At the optB86b-vdW on r²SCAN geometries level, Ca on the Ni site in Ni2Si (Pnma) (most stable of the symmetry-inequivalent sites) (remark: not checked against measurements) shows a Ca impurity formation energy, referenced to bulk Ca and bulk Ni of 2.32 eV. According to DD-r²SCAN, F on O's site next to F on O's site in wurtzite BeO (P63mc) (in its lowest form at each charge) (remark: not checked against measurements) has a relaxation volume for q = -2, E_F at the VBM of 17.7 Å3, a defect relaxation volume in charge state -2 at E_F = E_CBM of 1.4 Å3, a dE_f/dε_∥ ((001) biaxial strain, tension positive, charge state -2, E_F = E_VBM) of -450 meV/%, a lowest slope of formation energy vs. tensile strain among defect orientations, uniaxial stress along [100], charge -2, Fermi level at the valence band maximum of -246 meV/% and an upper limit over orientations of the formation energy vs. tensile strain slope, uniaxial stress along [100], charge -2, Fermi energy at the valence band edge of -40 meV/%. According to HSE06, a Ga vacancy near the interface of SiO2 on GaN(1-100) (3.4 Å into the GaN from interface 2, at a site bonded to 4 N) (remark: one site in one model; shallow levels aren't counted; the defect moves or rebonds away from this site) has an equilibrium trap charge state with the Fermi level at E_v of GaN of 4 e and a stable charge q at the GaN conduction-band edge Fermi level position of -3 e. According to LAK on r²SCAN geometries, an O atom (bonded to 1 In, 1 Ga and 2 Zn; 2.81 Å from the defect) at an O vacancy with one H 2.7 Å away (charge -1; as H on metal; the missing O was bonded to 1 In and 3 Zn; the metals nearest to the vacant site are In at 1.4 Å, Zn at 2.2 Å, Zn at 2.4 Å, Zn at 3.0 Å and In at 3.2 Å) in a-InGaZnO4 (remark: such values missed their lab check; a learned potential made the glass; metals trap two of the electrons, and in HSE06 such forms are almost never as stable as charge +1; includes a lasting rearrangement of the glass) has a ¹⁷O quadrupolar coupling constant C_Q of -3.09 MHz. At the r2SCAN level, Au on Rh's site in RhSi (Pnma) (rich limits set by the pure elements or spontaneous vacancies, ignoring other compounds) (remark: not checked against measurements) shows a heat of solution of bulk gold at the Rh-rich limit of 1.78 eV and a heat of solution of bulk gold at the Si-rich limit of 0.09 eV. At the HISS level, interstitial C near the interface of SiO2 on 4H-SiC(11-20) (0.7 Å into the amorphous SiO2 from interface 2, bonded to 1 C + 1 O at charge +2, bonded to 1 O + 2 Si at charge -2) (remark: one site in one model; includes a wider rearrangement of the stack; the defect moves or rebonds away from this site; its depth differs with its charge; the same calculation in HSE06 missed its lab check) shows an effective U for charge state -1 of 2.04 eV. At the LAK with a full core hole on r²SCAN geometries level, an O atom (of a hydroxyl; neighbours Ga at 1.87 Å (which has 4 O), Zn at 2.08 Å (4 O), Zn at 2.20 Å (4 O); H at 0.974 Å; 0.97 Å from the defect) at interstitial H (charge +1; as a hydroxyl; nearest metals Zn at 2.5 Å, Ga at 2.5 Å, Zn at 2.6 Å, Zn at 2.9 Å and Zn at 3.1 Å) in amorphous gallium-zinc oxide (1:2 Ga:Zn) (convolved with a 1 eV broadening function, energies calibrated on the observed peak of ZnO) (remark: not checked against measurements; a learned potential made the glass) shows an O K-edge σ_abs at peak 1 of 2 of 1.32 Mb and an O K-edge absorption cross section at the 2nd of 2 peaks of 1.13 Mb. According to r²SCAN+rVV10, the band of the symmetric N-C stretch of CH3 bonded to N (3 modes per cell) at the reacting site after the step Ge-H* + Hf(NMe2)4 → Ge-Hf(NMe2)3* + HNMe2 on H/Ge(111) at 1 ML coverage (one H atop each surface Ge) (1.2 nm² surface cell) (remark: not checked against measurements; the product may have lower forms) has an absolute IR intensity A per cell (E-field perpendicular to the surface) of 9.9 km/mol.